First-principles data

Compound	Symmetry	Method	Result
Na2BaSr2Sn2	R-3m	r2SCAN	barium 5p occupation number per atom 6.0; Ba 5p-band center vs. VBM (occupied states) -14.35 eV; tin 5s occupation number per atom 1.7; Sn 5s-band center vs. VBM (occupied states) -6.31 eV; tin 5p occupation number per atom 4.4; Sn 5p-band center vs. VBM (occupied states) -0.86 eV
FeAl3Si2	I4cm	r2SCAN	iron 3d occupation number per atom 7.2; centroid of the occupied Fe 3d PDOS (EF = 0) -2.08 eV; aluminum 3p occupation number per atom 2.1; centroid of the occupied Al 3p PDOS (EF = 0) -4.82 eV; silicon 3p occupation number per atom 2.8; centroid of the occupied Si 3p PDOS (EF = 0) -4.27 eV
CuV2Te4	Fd-3m	r2SCAN+rVV10	tellurium 5p occupation number per atom 4.5; centroid of the occupied Te 5p PDOS (EF = 0) -2.77 eV
ScPt6Cu5	P2/m	r2SCAN	scandium 3d occupation number per atom 1.9; centroid of the occupied Sc 3d PDOS (EF = 0) -3.17 eV; platinum 5d occupation number per atom 9.1; centroid of the occupied Pt 5d PDOS (EF = 0) -3.14 eV; copper 3d occupation number per atom 9.7; centroid of the occupied Cu 3d PDOS (EF = 0) -2.39 eV
Ti4Nb2In2C	I4/mmm	r2SCAN	titanium 3d occupation number per atom 2.8; centroid of the occupied Ti 3d PDOS (EF = 0) -1.46 eV; niobium 4d occupation number per atom 4.4; centroid of the occupied Nb 4d PDOS (EF = 0) -1.77 eV; indium 5s occupation number per atom 1.1; centroid of the occupied In 5s PDOS (EF = 0) -6.33 eV
Ag2CdI2Br2	Pmn21	r2SCAN+rVV10	silver 4d occupation number per atom 9.9; Ag 4d-band center vs. VBM (occupied states) -2.53 eV; cadmium 4d occupation number per atom 10; Cd 4d-band center vs. VBM (occupied states) -8.18 eV; iodine 5p occupation number per atom 5.5; I 5p-band center vs. VBM (occupied states) -2.07 eV
Sr12Zn6Al	Im-3	r2SCAN	zinc 3d occupation number per atom 10; centroid of the occupied Zn 3d PDOS (EF = 0) -7.33 eV; aluminum 3p occupation number per atom 3.7; centroid of the occupied Al 3p PDOS (EF = 0) -0.59 eV
CdCr2Se3S	Imm2	r2SCAN	sulfur 3p occupation number per atom 4.9; S 3p-band center vs. VBM (occupied states) -3.04 eV
La2Mg4FeRh	Amm2	r2SCAN	rhodium 4d occupation number per atom 8.7; centroid of the occupied Rh 4d PDOS (EF = 0) -2.31 eV
Sc2V4Si3C3	C2/c	r2SCAN	scandium 3d occupation number per atom 1.9; centroid of the occupied Sc 3d PDOS (EF = 0) -2.75 eV; vanadium 3d occupation number per atom 3.9; centroid of the occupied V 3d PDOS (EF = 0) -2.70 eV; silicon 3p occupation number per atom 3.0; carbon 2p occupation number per atom 3.3
SrIrPdAl5	Imm2	r2SCAN	iridium 5d occupation number per atom 8.3; centroid of the occupied Ir 5d PDOS (EF = 0) -3.21 eV; palladium 4d occupation number per atom 9.3; centroid of the occupied Pd 4d PDOS (EF = 0) -4.23 eV; aluminum 3p occupation number per atom 2.2; centroid of the occupied Al 3p PDOS (EF = 0) -3.30 eV
CuCo2F9	C2	r2SCAN+U	copper 3d occupation number per atom 8.6; Cu 3d-band center vs. VBM (occupied states) -4.81 eV; cobalt 3d occupation number per atom 6.6; Co 3d-band center vs. VBM (occupied states) -4.34 eV; fluorine 2p occupation number per atom 5.7; F 2p-band center vs. VBM (occupied states) -2.11 eV
Rb2ReF7	C2/c	r2SCAN	rubidium 4p occupation number per atom 6.0; Rb 4p-band center vs. VBM (occupied states) -9.70 eV; rhenium 5d occupation number per atom 4.0; Re 5d-band center vs. VBM (occupied states) -4.82 eV; fluorine 2p occupation number per atom 5.6; F 2p-band center vs. VBM (occupied states) -4.66 eV
titanium monoantimonide (TiSb)	Cmcm	r2SCAN	titanium 3d occupation number per atom 3.0; centroid of the occupied Ti 3d PDOS (EF = 0) -1.50 eV; antimony 5s occupation number per atom 1.6; centroid of the occupied Sb 5s PDOS (EF = 0) -9.73 eV; antimony 5p occupation number per atom 3.6; centroid of the occupied Sb 5p PDOS (EF = 0) -3.27 eV
PdAgAu	C2/m	r2SCAN	palladium 4d occupation number per atom 9.5; centroid of the occupied Pd 4d PDOS (EF = 0) -2.10 eV; silver 4d occupation number per atom 9.9; centroid of the occupied Ag 4d PDOS (EF = 0) -4.51 eV; gold 5d occupation number per atom 9.8; centroid of the occupied Au 5d PDOS (EF = 0) -4.15 eV
Na2NiGaO4	P2/m	r2SCAN+U	oxygen 2p occupation number per atom 5.1; O 2p-band center vs. VBM (occupied states) -2.82 eV